Computed values

| Formula | Case | Functional | Remark | Electronic energy change of the reaction, ΔE [eV] | Free energy change of the reaction at 200 °C, 1 bar of each gas [eV] | Free energy change of the reaction at 300 °C, 1 bar of each gas [eV] | Free energy change of the reaction at 400 °C, 1 bar of each gas [eV] |
|---|---|---|---|---|---|---|---|
| overall reaction TiI4(g) + 6 SiH4(g) = TiSi2(s) + 4 SiH3I(g) + 6 H2(g) | - | RPBE//rev-vdW-DF2 | this method missed its lab check, putting depositions too far uphill | 0.35 | -1.38 | -1.71 | -2.05 |
| reaction Ir(acac)3(g) + 3/2 SiH4(g) → Ir(s) + 3/2 SiH3OC(CH3)(CHC(CH3)(O))(g) + 3 C2H4(g) + 3/2 CO2(g) | acac: acetylacetonate | RPBE//rev-vdW-DF2 | this method missed its lab check, putting depositions too far uphill | -0.60 | -3.63 | -4.22 | -4.82 |
| reaction MoO2Br2(g) + 1/2 H2(g) + NH3(g) → MoN(s) + Br2(g) + 2 H2O(g) | - | RPBE//rev-vdW-DF2 | this method missed its lab check, putting depositions too far uphill | 2.19 | 2.04 | 1.99 | 1.96 |
| the reaction NiCp2(g) + 5/16 (CH3)3CNH2(g) → Ni(s) + 35/16 CpH(g) + 5/16 HCN(g) | - | rev-vdW-DF2 | this method missed its lab check, putting depositions too far uphill | 0.40 | -0.57 | -0.75 | -0.93 |